Compound; Space group; System; Functional; Result
rhombohedral dibismuth triselenide; -; (0001) facet; band alignment in G0W0 (on r²SCAN's bands); "ionisation energy of the most stable surface (G₀W₀) 6.31 eV; electron affinity from one-shot GW 5.40 eV"
Sr16Zn7PbP16; P1; -; HSEsol; enthalpy of formation -1.01 eV atom⁻¹
Ce2Co15Ga2; R-3m; (11-23) facet; r2SCAN; E_surf 1.95 J m⁻²
orthorhombic perovskite neodymium gallium oxide; -; -; r2SCAN; "STH level depth 1.36 eV; STH binding energy 0.375 eV"